Calculated properties

substitutional Ru replacing one Si atom at a depth of 0.3 Å beneath the Si-terminated C49-TiSi2(021) surface, axes labelled so that a < c < b by rev-vdW-DF2 (remark: this method missed its lab check on pure metals; the real surface would probably be partly covered by its own adatoms) -> substitution energy (Ru taken from solid Ru, Si returned to solid Si) 0.83 eV, segregation energy (from the like site 5.1 Å deep, negative if this site is favored) 0.00 eV
vacancy-mediated diffusion of substitutional Ni paired with a vacancy on the Ru sublattice along the Σ3 (111)[1-10] symmetric tilt boundary of CsCl-type RuAl by RPBE (remark: not checked against measurements) -> migration barrier (along [1-10]) 2.12 eV, migration barrier (along [11-2]) 2.12 eV, migration barrier in the easiest direction minus the bulk's 0.11 eV, migration barrier in the easiest direction minus the bulk's, plus the segregation energy -0.65 eV
OH-terminated m-ZrO2(-111) (4.5 bridging OH nm⁻²), Cl atom (bonded to Mo, and to Zr of the surface; one of 2 alike) of intact adsorbed MoOCl4, θ = 0.75 nm⁻² by HSE06 ΔSCF on r²SCAN+rVV10 geometries (remark: not checked against measurements; a bond of the surface opens) -> core-level Cl 2p3/2 binding-energy shift (relative to Cl bonded to Mo in gaseous MoOCl4) -2.71 eV
indium gallium zinc oxide [P2/m], Zn–Sn defect pair (Zn_{Ga}–Sn_{In}), cation-ordered model, 6-fold O-coordinated In site, mean neighbour distance 2.19 Å, spin moment 1 μB at charge +1 and 0 μB at charge 0 by HISS -> mass-weighted displacement ΔQ between the charge states (+1/0) 3.00 amu^½ Å, largest displacement of an atom between the charge states (+1/0) 0.17 Å
columbium carbide [Fm-3m], vacancy-mediated migration of Os, substituting for C, as a complex with a vacant C site by PBEsol on r²SCAN geometries (remark: the same calculation in r2SCAN missed its lab check; the ideal crystal is unstable in this method) -> activation energy of diffusion at a fixed vacancy concentration 2.27 eV
Fe adatom on Cu(100) by r²SCAN+rVV10 (remark: this method missed its lab check on metal adatoms) -> adsorption energy from the free atom (negative if bound) -3.173 eV
aqueous cleavage of the In-O bond of In(OH)2(H2O)-OGa(OH)2(H2O) (a cluster model of an oxide of In, Ga, Zn or Sn, such as IGZO or ITO) by H2O2 (keeping its O-O bond), microsolvated by 3 extra waters, 1 mol/L etchant, metal binds the entering ligand first by ωB97M-V/C-PCM//B3LYP-D4 (remark: this method missed its lab check; the metal has fewer neighbors than in many solids, so may react far more easily than its film; the metal may hold too few waters; ωB97M-V's barriers on metals are below measured ones; forms with a further bridge, which can be much lower, were left out) -> Gibbs energy barrier at 25 °C (largest rise from the reactants or any minimum reached first) 37.8 kJ/mol, log10 of the Eyring rate per bond in s⁻¹ (25 °C, 1 mol/L of etchant) 6.2
a Si vacancy near the interface of Si4O5N2 on Si(001), 2.1 Å into the Si from interface 1, at a site bonded to 4 Si by HSE06 (remark: one site in one model; one charge is only metastable; this method missed its lab check) -> vertical level above valence band of Si (charge +2 to +1) 0.35 eV, relaxation energy after the vertical transition (charge +2 to +1) 0.49 eV, mass-weighted displacement ΔQ between the charge states (+2/+1) 3.0 amu^½ Å